Calculated properties

Compound & Symmetry & System & Theory & Electron affinity [eV] \\
\hline
Ag2SiS3 & Cmc21 & (100) surface, ending in AgS over SiS, from the bulk band edges & HSE06 hybrid DFT & 3.89 \\
rhombohedral Ba6Ni5O15(11-20) surface & R32 & top layer 3 Ba, then 3 O, from the bulk band edges & HSE06 hybrid DFT & 1.77 \\
orthorhombic Ca4MgS5(011) surface & Immm & top layer a half-occupied layer of Mg, then S, from the bulk band edges & r2SCAN meta-GGA & 2.50 \\
monoclinic S12Sn5Ti3(001) surface & Pm & top layer S, then Sn and S, from the bulk band edges & HSE06 hybrid DFT & 4.83 \\
Ba2HfTe2S2 & I4/mmm & (001) surface, ending in Te over Ba, from the bulk band edges & r2SCAN+rVV10 & 4.44 \\
monoclinic Ca6SeTe5(131) surface & C2/m & top layer Ca6SeTe5, then Ca6SeTe5, from the bulk band edges & r2SCAN+rVV10 & 2.83 \\
monoclinic BiCaCuS3(100) surface & P21/m & top layer Cu, then S, from the bulk band edges & HSE06 hybrid DFT & 3.14 \\
trigonal F6FeLiMn(11-20) surface & P321 & top layer a half-occupied layer of F, then Li, from the bulk band edges & HSE06 hybrid DFT & 4.64 \\
monoclinic Rb2Mn(SO4)2·6H2O(10-2) surface & P21/c & top layer H, then H and H, from the bulk band edges & HSE06 hybrid DFT & 0.53 \\
euclase (AlBeHO5Si) & - & (12-1) facet, top layer Be (out of BeO3), then 2 O, BeH, 3 O (out of BeO3) and O, from the bulk band edges & HSE06 hybrid DFT & 1.18 \\
W2Se3S & P-6m2 & (0001) surface, ending in Se over W, Se, Se, W, Se and S, from the bulk band edges & HSE06 hybrid DFT & 4.33 \\
L-antimony(III) oxyfluoride(001) surface & - & top layer Sb, then O, from the bulk band edges & HSE06 hybrid DFT & 1.37 \\
orthorhombic Ba2S4Ti(001) surface & Pnma & top layer Ba, then 2 S, from the bulk band edges & HSE06 hybrid DFT & 2.19 \\
trigonal Ca2O3Sr(21-32) surface & P-3m1 & top layer Ca2O3Sr, then Ca2O3Sr, from the bulk band edges & r2SCAN meta-GGA & 0.25 \\
monoclinic Ba2MnO3(001) surface & C2/c & top layer O, then Ba, from the bulk band edges & HSE06 hybrid DFT & 0.60 \\
pinchite (Cl2Hg5O4) & - & (010) facet, top layer a half-occupied layer of Hg, then Cl, from the bulk band edges & HSE06 hybrid DFT & 5.74 \\